Calculated properties

Calculations on W2Te [No. 12] with DFT (LDA) (remark: doubtful: it includes the strain energy of another functional's geometry) yield an enthalpy of formation of 0.34 eV/atom.

With PET-OMAD-S (machine-learned potential), we obtain for Sc3Y2Al2N7 [No. 160] an enthalpy of formation of -1.70 eV/atom.

With vdW-DF3-opt2, we obtain for Ba3Mg2Cu2Bi4 [No. 164] an enthalpy of formation of -0.62 eV/atom.

Experiment gives KHgBr3 (phase not stated) a formation enthalpy of -550.2 kJ/mol. Calculations on KHgBr3 [No. 221] with PET-MAD-S 1.6 (machine-learned potential) yield an enthalpy of formation of -1.19 eV/atom.

Calculations on ordered Cs0.6Na0.4Cl0.6I0.2Br0.2 [No. 119] with DFT-HSE06 yield an enthalpy of formation of -1.82 eV/atom.

Calculations on Ru6PtNi2 [No. 164] with DFT-r2SCAN (remark: doubtful: it includes the strain energy of another functional's geometry) yield an enthalpy of formation of 0.14 eV/atom.

Calculations on Ni5PdIn9 [No. 157] with r2SCAN+rVV10 yield an enthalpy of formation of -0.28 eV/atom.

With DFT-HSE06, we obtain for Ti3SbO2 [No. 164] an enthalpy of formation of -1.56 eV/atom.